DFT results

a-In–Ga–Zn–O with cation ratio In:Ga:Zn = 3:1:1, In atom (bonded to 6 O; 3.46 Å from the defect) at an O vacancy with one H 4.0 Å away (charge -1; as H on metal; the missing O was bonded to 2 In and 2 Zn; the metals nearest to the vacant site are Ga at 1.6 Å, In at 1.6 Å, Zn at 2.1 Å, Ga at 3.2 Å and Zn at 3.4 Å); HSE06 on r2SCAN geometries (remark: such values missed their lab check, which had only other elements; a learned potential made the glass; it may ionize in a larger cell; metals trap two of the electrons, and in HSE06 such forms are almost never as stable as charge +1); ¹¹⁵In nuclear quadrupole coupling constant (C_Q): -251 MHz
amorphous In-Ga-Zn oxide (In:Ga:Zn = 4:1:1), In atom (bonded to 6 O; 2.68 Å from the defect) (the higher in coupling of 2 such) at interstitial H (charge +1; as a hydroxyl; nearest metals In at 2.6 Å, In at 2.7 Å, In at 2.7 Å, In at 3.0 Å and In at 3.1 Å); LAK on r2SCAN geometries (remark: such values missed their lab check, which had only other elements; a learned potential made the glass); ¹¹⁵In nuclear quadrupole coupling constant (C_Q): 70 MHz
amorphous In-Ga oxide (In:Ga = 3:1), In atom (bonded to 6 O at 2.09 to 2.31 Å), defect-free, quenched sample 6; r2SCAN with semicore states (remark: such values missed their lab check, which had only other elements; a learned potential made the glass); ¹¹⁵In nuclear quadrupole coupling constant (C_Q): 240 MHz
a-In–Ga–Zn–O with cation ratio In:Ga:Zn = 1:2:1, In atom (bonded to 6 O at 2.12 to 2.23 Å), defect-free quenched configuration #5; r2SCAN with semicore states (remark: such values missed their lab check, which had only other elements; a learned potential made the glass); ¹¹⁵In nuclear quadrupole coupling constant (C_Q): 189 MHz
amorphous oxide of In and Zn in the atomic ratio 2:1, In atom (bonded to 6 O; 3.34 Å from the defect) at an O vacancy holding one H (charge -1; as H on metal; the missing O was bonded to 2 In and 2 Zn; nearest metals Zn at 1.8 Å, In at 1.8 Å, Zn at 2.3 Å, In at 2.3 Å and Zn at 3.3 Å); LAK on r2SCAN geometries (remark: such values missed their lab check, which had only other elements; a learned potential made the glass; the structure isn't a minimum in HSE06; it may ionize in a larger cell; metals trap two of the electrons, and in HSE06 such forms are almost never as stable as charge +1); ¹¹⁵In nuclear quadrupole coupling constant (C_Q): -302 MHz
amorphous In-Ga oxide (In:Ga = 1:1), In atom (bonded to 6 O; to 7 O without the defect; 2.62 Å from the defect) at interstitial H (charge -1; as a hydroxyl; nearest metals Ga at 2.3 Å, Ga at 2.6 Å, In at 2.6 Å, Ga at 2.6 Å and In at 2.7 Å); r2SCAN (remark: such values missed their lab check, which had only other elements; a learned potential made the glass; metals trap two of the electrons, and in HSE06 such forms are almost never as stable as charge +1; includes a lasting rearrangement of the glass); ¹¹⁵In nuclear quadrupole coupling constant (C_Q): -181 MHz; quadrupolar asymmetry: 0.39
a-In–Ga–Zn–O with cation ratio In:Ga:Zn = 3:2:1, In atom (bonded to 5 O; 3.64 Å from the defect) at an O vacancy holding one H (charge +1; as H on metal; the missing O was bonded to 1 In, 1 Ga and 1 Zn; nearest metals Ga at 1.8 Å, Zn at 1.9 Å, In at 2.3 Å, Ga at 3.2 Å and Ga at 3.5 Å); LAK on r2SCAN geometries (remark: such values missed their lab check, which had only other elements; a learned potential made the glass; the sign means little, as η is near 1); ¹¹⁵In nuclear quadrupole coupling constant (C_Q): 144 MHz
amorphous oxide of In and Zn in the atomic ratio 5:1, In atom (bonded to 6 O at 2.04 to 2.44 Å), defect-free quenched configuration #7; LAK on r2SCAN geometries (remark: such values missed their lab check, which had only other elements; a learned potential made the glass); ¹¹⁵In nuclear quadrupole coupling constant (C_Q): -365 MHz
amorphous In-Ga oxide (In:Ga = 2:1), In atom (bonded to 5 O at 2.06 to 2.47 Å), defect-free, quenched sample 3; LAK on r2SCAN geometries (remark: such values missed their lab check, which had only other elements; a learned potential made the glass); ¹¹⁵In nuclear quadrupole coupling constant (C_Q): 336 MHz
amorphous In2O3, In atom (bonded to 5 O; 2.80 Å from the defect) at interstitial H (charge -1; as a hydroxyl; nearest metals In at 2.3 Å, In at 2.7 Å, In at 2.7 Å, In at 2.8 Å and In at 3.1 Å); HSE06 on r2SCAN geometries (remark: such values missed their lab check, which had only other elements; a learned potential made the glass; it may ionize in a larger cell; metals trap two of the electrons, and in HSE06 such forms are almost never as stable as charge +1; includes a lasting rearrangement of the glass); ¹¹⁵In nuclear quadrupole coupling constant (C_Q): 174 MHz
a-In–Ga–Zn–O with cation ratio In:Ga:Zn = 2:1:2, In atom (bonded to 5 O; to 6 O without the defect; 2.61 Å from the defect) at an O vacancy (charge +2; the missing O was bonded to 3 In and 1 Zn; nearest metals Zn at 2.0 Å, In at 2.2 Å, In at 2.6 Å, Zn at 2.8 Å and In at 3.2 Å); LAK on r2SCAN geometries (remark: such values missed their lab check, which had only other elements; a learned potential made the glass); ¹¹⁵In nuclear quadrupole coupling constant (C_Q): -249 MHz
a-In–Ga–Zn–O with cation ratio In:Ga:Zn = 10:1:1, In atom (bonded to 6 O; 3.85 Å from the defect) at an O vacancy (charge +2; the missing O was bonded to 4 In; nearest metals In at 2.0 Å, In at 2.2 Å, In at 2.3 Å, In at 2.3 Å and Ga at 3.4 Å); LAK on r2SCAN geometries (remark: such values missed their lab check, which had only other elements; a learned potential made the glass); ¹¹⁵In nuclear quadrupole coupling constant (C_Q): -195 MHz
amorphous oxide of In and Zn in the atomic ratio 1:3, In atom (bonded to 6 O; 3.52 Å from the defect) at interstitial H (charge -1; as H on metal; nearest metals Zn at 1.6 Å, In at 1.9 Å, Zn at 2.7 Å, Zn at 3.0 Å and Zn at 3.1 Å); HSE06 on r2SCAN geometries (remark: such values missed their lab check, which had only other elements; a learned potential made the glass; usually not the lowest form at this charge; the sign means little, as η is near 1); ¹¹⁵In nuclear quadrupole coupling constant (C_Q): -358 MHz
amorphous oxide of In and Zn in the atomic ratio 1:1, In atom (bonded to 5 O at 2.08 to 2.20 Å), defect-free quenched configuration #6; LAK on r2SCAN geometries (remark: such values missed their lab check, which had only other elements; a learned potential made the glass; the sign means little, as η is near 1); ¹¹⁵In nuclear quadrupole coupling constant (C_Q): 143 MHz